Simulation summary

compound & space group & system & theory & remark & result \\
\hline
O vacancy in the vicinity of the a-SiO$_2$/a-HfO$_2$ interface (model no. 2) & - & 1.2 Å into the amorphous SiO2 from interface 1, total charge 0, reaction: Si-Si + H2 → Si-H + H-Si & DFT-r2SCAN & one path at one site in one model; an end point may not be fully relaxed; may include a change elsewhere in the stack; the products have a lower arrangement; not checked against measurements & activation energy of the reverse reaction 1.95 eV; reaction energy (negative = exothermic) 0.48 eV \\
bare Al(111) substrate & - & ordered monolayer of the sulfonic acid C6H6O3S (R-SO3H → RSO3* + ½ H2, R = phenyl), surface density 4.84 molecules per nm², 2 in each cell & optB88-vdW on rev-vdW-DF2 geometries & not checked against measurements; a thicker slab binds a little more weakly & ΔE$_{rxn}$ per molecule (vs uncoated surface + gas, negative if favourable) -2.54 eV \\
monoclinic HfO2 & P21/c & interstitial Fe, in its lowest form at each charge & DFT-HSE06 & not checked against measurements & relaxation volume in charge state +3 with the Fermi level at the valence band maximum 7.8 Å^3; relaxation volume in charge state +3 with the Fermi level at the conduction band minimum 8.0 Å^3 \\
diffusion of the Si vacancy along the coincidence interface of C54 TiSi2(001) with N-terminated TiN(111) & - & 7:19 commensurate surface cells, twist angle 4.2°, in-plane strains of -3.1% and -3.6% in TiN, axes chosen so that a < b < c & DFT-PBEsol & the same calculation in r2SCAN missed its lab check; an idealized interface & activation energy for migration along [110] 1.29 eV; in-plane diffusion barrier ⊥ [110] 1.29 eV; excess migration barrier over bulk for the easiest direction 0.81 eV; migration barrier in the easiest direction minus the bulk's, plus the segregation energy -2.28 eV \\
2H-tungsten(IV) selenide & P6$_3$/mmc & nitrogen on the selenium site, 2H polytype, at the measured lattice, charge 0, C3v symmetry, local vibrational mode: the 3rd highest of 3, mostly of atoms other than the defect's N, in a phonon gap & DFT-r2SCAN & its lab check passed, but had no case like this & ω$_{harm}$ 162 cm^-1 \\
hexagonal lanthanum sesquioxide & - & hafnium–vacancy defect pair ($\mathrm{Hf_{La}}$–$\mathrm{Vac_{La}}$), charge +1, spin 1/2, about C1 symmetry, nucleus: O with 4 La at 2.41 to 2.68 Å, 3.61 Å from the atom with the most spin & DFT-HSE06 & a lower, rearranged state exists & a$_{iso}$(¹⁷O) -2.97 MHz; ¹⁷O anisotropic HFCC A$_{aniso}$ (A∥ = A$_{iso}$ + 2A_aniso) -2.97 MHz; nuclear quadrupole coupling constant of ¹⁷O -1.57 MHz; electric field gradient asymmetry parameter 0.18; Voronoi spin population of the atom 0.016 electrons; site-projected net spin of p character (PAW sphere) 0.015 electrons \\
the reaction Ni(PF3)4(g) + SiH3CH3(g) → NiSi(s) + 4 PF3(g) + H2(g) + CH4(g) & - & - & r²SCAN+rVV10//rev-vdW-DF2 & this method missed its lab check, putting depositions too far uphill & Gibbs free energy change at 200 °C for gaseous reactants and products each at 1 bar -1.74 eV; Gibbs free energy change at 300 °C for gaseous reactants and products each at 1 bar -2.31 eV; Gibbs free energy change at 400 °C for gaseous reactants and products each at 1 bar -2.87 eV \\
Zr(NMe2)4 adsorbed on a free monolayer of WS2 & - & coverage 0.72 per nm², intact & r²SCAN+rVV10 & - & Bader charge on the adsorbate (net, positive for electron loss) 0.08 e; vacuum energy level shift on adsorption -0.23 eV \\
adsorbate-free Cu(111) & - & C atom (in C2H5N; bonded to 2 H and N) of the adsorbed product of the step NMe2* → MeN=CH2* + H* (earlier: NMe2 is adsorbed alone), surface concentration Γ = 1.14 nm⁻² & r²SCAN ΔSCF on r²SCAN+rVV10 geometries & its lab check passed, but had no case like this; the product may have lower forms & C 1s BE (vs. E$_F$, one-point calibration to experiment) 285.01 eV \\
protonolysis channel of the gas-phase MoF$_5$ + HN(CH$_3$)$_2$ reaction leading to Mo(N(CH$_3$)$_2$)F$_4$ + HF & - & - & ωB97X-D3(BJ) & - & doublet TS entropy relative to isolated reactants (T = 298 K, p = 1 bar) -176.7 J/(mol K); vibrational zero-point component of Δ‡H on the doublet PES referenced to the separated reactants -1.5 kJ mol⁻¹ \\
hydroxylated wurtzite ZnO(0001), with 5.6 bridging OH per nm² & - & ordered monolayer of the aminosilane C22H49NSi (O-H* + R-SiMe2(NMe2) → O-SiMe2R* + HNMe2, R = octadecyl), surface density 2.77 molecules per nm², 1 in each cell & BEEF-vdW on rev-vdW-DF2 geometries & this kind of calculation missed its lab check; the polar slab has an unscreened field; such changes were mostly too negative & coating-induced vacuum level shift without band bending 0.78 eV \\
thermal ALD of W on W(110) using WOF$_4$ and SiH(CH$_3$)$_3$ & - & doses: 10 Pa for 2 s then 100 Pa for 10 s, with 5 s purges & a mean-field microkinetic model on r²SCAN+rVV10//rev-vdW-DF2 (worse than guessing on published processes) & this model missed its lab check; saturation is unsure, as dense layers rebuild the surface; no growth of W, with solid C favoured; that may be false, as this functional puts deposition too far uphill & net W GPC at 100 °C 0.00 atoms/nm²; net W GPC at 300 °C 0.00 atoms/nm²; net W GPC at 400 °C 0.00 atoms/nm² \\